{"formula": "Ni5CuSb2", "sg": "R-3m", "xc": "PBEsol+DMFT", "calculated band gap [eV]": 0.0}
{"formula": "Janus SnSeS", "sg": "P3m1", "case": "1 + 1 superlattice", "xc": "HSE06+D3", "volume [Å³ per atom]": 25}